Relaxed structures from a DFT study of the aqueous oxidation of the Si-Si bond of SiH(OSiH3)(SiH3)-SiH3 (a cluster model of silicon's native oxide) by H2O2 with F⁻; 3 further explicit waters, its parts already together, multistep oxidation

They can include metastable forms and fragments. Learned potentials proposed many of the starting structures.

The reactants' complex (1 F, 18 H, 6 O and 4 Si atoms, charge -1, singlet), relaxed in B3LYP-D4 in a continuum of water:
29
pbc="F F F"
Si -0.937 -2.527 0.848
O 0.696 -2.525 1.03
Si 2.051 -1.577 0.854
Si 1.974 0.308 2.255
Si 2.457 -1.046 -1.398
O -3.214 2.352 -0.836
O -2.186 2.532 -1.834
F 0.058 0.112 -0.059
O -1.795 1.395 1.229
O 0.534 2.655 -0.81
O -1.334 0.047 -2.249
H -1.595 -1.506 1.696
H -1.343 -2.364 -0.566
H -1.393 -3.866 1.305
H 3.154 -2.467 1.33
H 0.66 0.399 2.944
H 2.219 1.571 1.513
H 3.017 0.226 3.321
H 2.602 0.415 -1.62
H 3.722 -1.68 -1.875
H 1.365 -1.563 -2.264
H -2.703 2.025 -0.039
H -1.948 1.59 -2.083
H -1.079 0.857 0.787
H -2.303 0.755 1.748
H -0.372 2.83 -1.13
H 0.481 1.715 -0.518
H -0.791 -0.01 -1.412
H -1.997 -0.655 -2.168

The products' complex (1 F, 18 H, 6 O and 4 Si atoms, charge -1, singlet), relaxed in B3LYP-D4 in a continuum of water:
29
pbc="F F F"
Si -2.226 -0.905 -1.312
O -0.775 -0.249 -0.872
Si 0.497 -0.856 0.072
Si 1.599 -2.76 -0.76
Si 1.904 0.889 -2.066
O 1.631 0.366 -0.535
O 1.782 2.252 1.477
F -0.718 -2.047 0.814
O -1.945 -0.491 2.686
O -0.883 2.121 2.363
O -1.407 2.494 -0.361
H -3.209 -0.885 -0.202
H -2.748 -0.056 -2.411
H -2.07 -2.291 -1.813
H 0.695 -0.376 1.455
H 2.841 -2.472 -1.533
H 0.707 -3.555 -1.653
H 1.992 -3.667 0.357
H 1.013 2.021 -2.428
H 3.311 1.355 -2.169
H 1.69 -0.204 -3.051
H 1.791 1.574 0.759
H 2.46 1.96 2.104
H -2.881 -0.436 2.441
H -1.555 -1.116 2.035
H 0.079 2.079 2.16
H -1.178 1.191 2.483
H -1.304 2.444 0.617
H -1.092 1.618 -0.655

An intermediate (1 F, 18 H, 6 O and 4 Si atoms, charge -1, singlet), relaxed in B3LYP-D4 in a continuum of water:
29
pbc="F F F"
Si -4.121 -0.705 0.683
O -2.835 0.277 0.495
Si -1.107 0.017 0.207
Si -1.005 1.662 -1.464
Si -0.578 0.584 2.432
O 0.896 -0.298 -0.034
O 1.133 -0.724 -1.401
F 1.825 -2.025 1.336
O 3.302 0.793 -2.011
O 2.548 1.864 0.405
O 1.565 -3.486 -1.109
H -3.944 -1.633 1.836
H -4.358 -1.539 -0.528
H -5.333 0.119 0.928
H -1.229 -1.411 -0.197
H 0.355 2.151 -1.817
H -1.794 2.853 -1.031
H -1.644 1.184 -2.725
H -1.326 -0.306 3.367
H 0.855 0.537 2.831
H -1.058 1.972 2.692
H 1.42 -1.267 0.739
H 1.925 -0.18 -1.67
H 3.12 1.407 -2.74
H 3.208 1.333 -1.191
H 1.926 1.098 0.344
H 3.122 1.661 1.159
H 1.405 -2.556 -1.382
H 1.73 -3.381 -0.155
